Calculated properties

r²SCAN+D3(BJ) predicts that a 2D form of SSeW (space group Cm) (2L) (remark: doubtful) has an ionization potential of 5.17 eV. Experimentally, KNbO3 (P4mm) has a = 3.997, c = 4.064 Å (tetragonal, phase above 224 C). DFT (r2SCAN) predicts that KNbO3 (space group P4mm) has a lattice constant a of 3.976 Å and a length of lattice vector c of 4.105 Å. DFT (PBE) gives N on the O site (NO) (site 2 of 3) in thortveitite-type As2Cd2O7 (1-in-21 replacement) a lattice constant a of 7.103 Å, a b-axis lattice constant of 9.256 Å, a length of lattice vector c of 4.982 Å, an average of the 2 shortest interatomic distances from the doping site of 1.781 Å and a relative change in volume per atom of 0.272 %. DFT (PBE) predicts that a neutral Mg vacancy in MgZnO2 (space group R-3m) (28-atom cell, from the pure elements) (remark: doubtful: it includes the strain energy of another functional's geometry) has an energy of formation of 6.92 eV. RPBE gives an ordered InP0.8As0.2(100) slab (space group Imm2) (d_slab = 6.4 Å) an electron affinity of 4.19 eV. HSE06@PBE gives a CaMgO2(10-10) slab (space group R-3m) (d_slab = 5.5 Å) a calculated E_gap of 3.73 eV. PET-OMat-S+D3(BJ) (machine-learned potential) predicts that a sheet of W2S3Se (space group Cm) (1 layer) has a cleaving energy of 0.52 J/m2. DFT (PBE) gives a MgN2Sn(11-20) slab (space group P3m1) (d_slab = 3.5 Å) an ionization potential of 5.53 eV. As measured, Sb (R-3m) has a work function of 4.7 eV. DFT (PBEsol) gives the (0001) surface of rhombohedral Sb (space group R-3m) (7.4 Å film) a work function of 4.37 eV. DFT (PBEsol) gives neutral interstitial H (H_i) in ordered Ta0.5Nb0.5C (space group R-3m) (supercell of 28 atoms) a DOS near EF (about ±0.4 eV) of 0.313 states/eV per atom. DFT (r2SCAN) predicts that a GeSiW(010) slab (space group Cmcm) (d_slab = 8.1 Å) has a work function of 4.45 eV. DFT (r2SCAN) predicts that an anti-K2NiF4-type Ca4OP2(100) slab (d_slab = 6.8 Å) has a work function of 3.07 eV. DFT (PBE) predicts that a (110)-oriented film of CoPt (about 11 Å thick, with silicon in place of the outermost platinum) has a total magnetic moment per atom of 0.87 Bohr magnetons per atom. DFT (PBE) gives neutral interstitial H (H_i) in GaP (space group R-3m) (in the gallium-rich limit, using a cell of 28 atoms) an energy of formation of 1.27 eV. Experimentally, AsBiO4 (I41/a) has a = 5.08, c = 11.7 Å (tetragonal) and a density of 7.64 g/cm³ (tetrarooseveltite, scheelite type, from X-ray cell). DFT (PBEsol) gives scheelite-type AsBiO4 a lattice constant a of 5.106 Å, a length of lattice vector c of 11.66 Å, a mass per unit volume of 7.601 g/cm3, an average nearest-neighbour interatomic distance of 1.840 Å and a smallest interatomic separation of 1.726 Å. DFT (PBEsol) predicts that O on the F site (OF) (1-fold site) in AlF4Tl (space group P4/mmm) (3.12% O substitution) has a lattice constant a of 3.645 Å, a length of lattice vector c of 6.320 Å, an average nearest-neighbor distance at the doped site of 1.868 Å and a relative change in volume per atom of -0.424 %. PET-MAD-S 1.6 (machine-learned potential) predicts that Ti on the Nb site (TiNb) in NbSe3TeW (space group P3m1) (1-in-4 replacement) (remark: doubtful: it includes the strain energy of another functional's geometry) has a ΔE_sub of -0.46 eV. PET-OMat-S+D3(BJ) (machine-learned potential) gives K3Na2Cl5 (space group Immm) a lowest zone-centre optic mode frequency (negative when imaginary) of 48.40 1/cm. MACE-MPA-0 (machine-learned potential) predicts that Ba2O6TaZr (space group Fm-3m) has an aggregate shear-wave velocity VS of 3.222 km s⁻¹ and a Debye characteristic temperature from elastic data of 435.8 K. Experimentally, Bi2Te3 (R-3m) has an ionisation energy of 5.3 eV (photoemission threshold). HSE06@PBE gives a 2D form of Bi2Te3 (space group R-3m) (3L) an ionization potential of 4.99 eV. DFT (PBEsol) predicts that a neutral Y-on-Ta antisite (YTa) (site 2 of 2) in O8ScTa2Y (space group P2) (relative to the pure elements, supercell of 24 atoms) has an energy of formation of 4.33 eV. DFT (PBE) predicts that a neutral Se vacancy (VSe) (next to 3 Cd and 1 Hg) in ordered Cd0.5Hg0.5Se (space group P3m1) (supercell of 36 atoms) has a mean radial shift ⟨Δr⟩ of the defect's first neighbours (negative if inward) of -0.174 Å and a maximum host-atom displacement of 1.972 Å. DFT (r2SCAN) predicts that a B4 MgO(10-10) slab (d_slab = 11.4 Å) has an average nearest-neighbour interatomic distance of 1.927 Å, a vertical distance between the film's topmost and bottommost nuclei of 9.335 Å and a smallest interatomic separation of 1.879 Å. DFT (PBE) gives ordered Ta0.5Nb0.5As0.5P0.5 (space group Pc) an average volume per atom of 16.8 A^3/atom.